DFT results

Q: What does B3LYP-D4/C-PCM give for the first intermediate in the aqueous cleavage of the Si-N bond of SiF3-N(SiH3)2 (a cluster model of silicon nitride) by water (helped by H2SO4) (3 further explicit waters, etchant at 1 mol/L, its parts already together, associative path; at this point: adduct)?
A: The Si-N distance (bond to the leaving group) is 1.736 Å, the Si-O distance (new bond) is 1.713 Å and the angle between the new bond and the bond to the leaving group is 122 degrees.

Task: estimate the r2SCAN+rVV10 result for the reaction Si-CH3 + HCl → Si-Cl + CH4 of one molecule with one Si-CH3 bond in a-SiCN:H with 39 at.% H (modeled as Si$_{36}$N$_{22}$C$_{28}$H$_{54}$) (at one 1.87 Å bond picked as typical, with the attacked Si bonded to 4 C, and the leaving C to 3 H and 1 Si at angles of 111°, 111° and 112° to the bond, with the molecule beside it, before it reacts) (remark: the glass is a bond-switching model).
Answer: distance from the attacked Si to the leaving C 1.87 Å, distance from the attacked Si to the molecule's Cl 5.62 Å, distance from the molecule's Cl to the transferred H 1.37 Å and distance from the leaving C to the transferred H 5.55 Å